Calculated properties

When HfNb₃Co₈Cu₄ [Pm-3m] (constrained to the HfNb₃Co₈Al₄ lattice) is calculated with PBEsol, the ⟨dNN⟩ is 2.534 Å and the average distance from the Cu site to its 8 nearest neighbors is 2.557 Å. When Hg₃Zn₃Se₄Te₂ [Cm] (+1.6% biaxial strain parallel to (100), zero out-of-plane strain) is calculated with HSE06, the ⟨dNN⟩ is 2.587 Å, the shortest bond length from Te to its first coordination sphere is 2.657 Å and the maximum first-shell bond length around tellurium is 2.817 Å. When Hf4InC2Bi [P-6m2] (on the lattice of Hf4InC2Sb) is calculated with r2SCAN, the ⟨dNN⟩ is 2.470 Å and the average distance from the Bi site to its 12 nearest neighbors is 3.203 Å. When Zn₂CdSe₃ [Cmc2₁] (constrained to the Zn₂CdS₃ lattice) is calculated with r2SCAN, the ⟨dNN⟩ is 2.372 Å and the average distance from the Se site to its 4 nearest neighbors is 2.407 Å. We ran HSE06 on Sr2HfZrF12 [C222] (on the lattice of Ba2HfZrF12) and found that its ⟨dNN⟩ is 2.153 Å and its average distance from the Sr site to its 10 nearest neighbors is 2.758 Å. When TiCu₄Cd [F-43m] (constrained to the ZrCu₄Cd lattice) is calculated with r2SCAN, the ⟨dNN⟩ is 2.613 Å and the average distance from the Ti site to its 16 nearest neighbors is 2.934 Å. We ran PBEsol on Ca₂NCl [R-3m] (sheared by +3% between the [1-100] and [11-20] axes) and found that its ⟨dNN⟩ is 2.522 Å, its shortest bond length from Cl to its first coordination sphere is 2.907 Å and its maximum first-shell bond length around chlorine is 2.940 Å. We ran r2SCAN on SnCdSSe [P2/m] (constrained to the SnGeSSe lattice) and found that its ⟨dNN⟩ is 2.815 Å and its average distance from the Cd site to its 6 nearest neighbors is 2.798 Å. When SrPt₃B [P4mm] (constrained to the CaPt₃B lattice) is calculated with r2SCAN, the ⟨dNN⟩ is 2.274 Å and the average distance from the Sr site to its 16 nearest neighbors is 3.103 Å. When Ca₂CrO₄ [I4/mmm] (sheared by +4.5% between the [110] and [001] axes) is calculated with r2SCAN, the ⟨dNN⟩ is 2.002 Å, the shortest bond length from Cr to its first coordination sphere is 1.846 Å and the maximum first-shell bond length around chromium is 1.969 Å. We ran PBEsol on Ba₂Ca₂Hg₄BiSb₃ [Cm] (constrained to the Ba₂Ca₂Au₄BiSb₃ lattice) and found that its ⟨dNN⟩ is 2.927 Å and its mean first-shell distance at the Hg site is 2.939 Å. When ordered In₀.₅Al₀.₅Sb [R3m] (+2% biaxial strain parallel to (0001), zero out-of-plane strain) is calculated with r2SCAN, the ⟨dNN⟩ is 2.745 Å, the shortest bond length from Al to its first coordination sphere is 2.688 Å and the maximum first-shell bond length around aluminum is 2.772 Å.